When the (1 1 0) surface of Ir4Ni5 (I4/mmm) (film 11.0 angstroms in thickness) is calculated with r2SCAN+rVV10, the WF is 5.32 eV.